{"compound": "wurtzite GaN", "space_group": "P63mc", "system": "Zn on Ga's site next to interstitial F, in its lowest form at each charge", "method": "DFT (r2SCAN)", "remark": "the pair may not be bound; not checked against measurements", "relaxation volume in charge state -2 with the Fermi level at the valence band maximum [Å^3]": 10.6, "Ω_rel for q = -2 with E_F at the conduction-band minimum [Å^3]": -0.8, "dE_f/dε_∥ ((001) biaxial strain, tension positive, charge state -2, E_F = E_VBM) [meV/%]": -151, "dE_f/dε for uniaxial stress ∥ [100] (ε > 0 in tension, q = -2, E_F = E_VBM, min. over orientations) [meV/%]": -59, "strain coefficient of the formation energy (tension positive) for uniaxial loading along [100] with free lateral relaxation, most positive over orientations, charge -2, Fermi level at E_V [meV/%]": -47}